{"formula": "B2PAs", "sg": "P-4m2", "case": "-3.6% uniaxial strain along [100]", "xc": "GFN1-xTB (tight binding)", "volume [Å³ per atom]": 12.2}
{"formula": "Ga₄Se₃Te₃", "sg": "P1, no. 1", "case": "external pressure of 4 GPa", "xc": "GGA-PBEsol", "volume [Å³ per atom]": 25.0}
{"formula": "strontium triarsenide (SrAs₃)", "sg": "C2/m, no. 12", "xc": "r²SCAN", "volume [Å³ per atom]": 25.5}
{"formula": "Zn3BiClI2", "sg": "Pm", "xc": "r2SCAN+D4+SOC", "volume [Å³ per atom]": 32.2}
{"formula": "P₂PbRb₄", "sg": "R-3m, no. 166", "xc": "HISS", "volume [Å³ per atom]": 42.0}
{"formula": "B₂C₂Ca", "sg": "Pnnm, no. 58", "xc": "HSE", "volume [Å³ per atom]": 10.9}
{"formula": "CSi₅", "sg": "P-6m2, no. 187", "case": "uniaxial [1-100] strain of -1%", "xc": "PET-OMAD-S (machine-learned potential)", "volume [Å³ per atom]": 16.4}
{"formula": "antiperovskite CInTi₃", "xc": "N12", "volume [Å³ per atom]": 14.7}